[r2SCAN+SOC] LaMg2Pd(100) (Cmcm), 10.7 Å thick film (remark: doubtful: it includes the strain energy of another functional's geometry): surface energy γ = 1.01 J m⁻²
[PBEsol] Mn4MoV5(110) (P4/mmm), 8.1 Å thick film: surface energy γ = 3.20 J m⁻²
[MACE-MPA-0 (machine-learned potential)] NiPtRhW(100) (I-4m2), 9.5 Å thick film: surface energy γ = 2.57 J m⁻²
[HSE06] Al2IrLa(11-20) (R3m), 8.7 Å thick film (remark: doubtful: it includes the strain energy of another functional's geometry): surface energy γ = 1.31 J m⁻²
[r²SCAN] La6PtSe5(010) (C2/m), 19.1 Å thick film: surface energy γ = 0.86 J m⁻²
[PBEsol] FeAl6Ge2 (P-62m), (10-10) surface, 11.7 Å film: surface energy γ = 0.89 J m⁻²
[SevenNet-0 (machine-learned potential)] Sc4GeS3 (I4/mmm), (100) surface, 7.8 Å film: surface energy γ = 0.52 J m⁻²
[HSE06] Ga3LaNi(100) (I-4m2), 8.4 Å thick film (remark: doubtful: it includes the strain energy of another functional's geometry): surface energy γ = 1.09 J m⁻²
[r²SCAN] SrMg2InGe (I4mm), (100) surface, 9.1 Å film: surface energy γ = 0.87 J m⁻²
[PBEsol] Sn7Y3(100) (Cmmm), 8.7 Å thick film: surface energy γ = 0.86 J m⁻²
[PBEsol] Sc6GeTe5 (C2/m), (010) surface, 12.2 Å film: surface energy γ = 0.71 J m⁻²
[vdW-DF-cx] BiIn3Te(010) (P21/m), 7.1 Å thick film (remark: doubtful: it includes the strain energy of another functional's geometry): surface energy γ = 0.40 J m⁻²
[MEAM (force field)] MoPt(101) (P4/mmm), 9.0 Å thick film: surface energy γ = 2.26 J m⁻²
[PET-OMat-S (machine-learned potential)] AuInSc(10-10) (P-62m), 17.6 Å thick film: surface energy γ = 1.13 J m⁻²
[LDA] Co2YZr(110) (P4/mmm), 9.0 Å thick film (remark: doubtful: it includes the strain energy of another functional's geometry): surface energy γ = 1.57 J m⁻²
[HISS] MgCd3STe3 (R3m), (11-20) surface, 8.9 Å film (remark: doubtful: it includes the strain energy of another functional's geometry): surface energy γ = 0.27 J m⁻²
[PET-OMat-S (machine-learned potential)] MnPtRh3(010) (P21/m), 5.7 Å thick film (remark: not the ground state): surface energy γ = 2.32 J m⁻²
[optB88-vdW] Ag7Al3(001) (P-1), 14.0 Å thick film (remark: doubtful: it includes the strain energy of another functional's geometry): surface energy γ = 1.25 J m⁻²
[PBEsol] BiCeOS2(100) (P4/nmm), 8.0 Å thick film: surface energy γ = 0.59 J m⁻²
[HSE06] AlAu3Pd4(100) (I4/mmm), 6.1 Å thick film (remark: doubtful: it includes the strain energy of another functional's geometry): surface energy γ = 1.27 J m⁻²
[PBEsol] Co2Ni5Pd2(100) (C2/m), 10.2 Å thick film: surface energy γ = 2.94 J m⁻²
[HSEsol] FO4Rb3(100) (I4/mmm), 8.1 Å thick film (remark: doubtful: it includes the strain energy of another functional's geometry): surface energy γ = 0.17 J m⁻²
[MACE-MPA-0 (machine-learned potential)] Al2Ir2NiZnZr3(010) (Amm2), 18.3 Å thick film: surface energy γ = 1.99 J m⁻²
[PET-OMat-S (machine-learned potential)] In3Zn2(100) (P4/mbm), 10.8 Å thick film: surface energy γ = 0.37 J m⁻²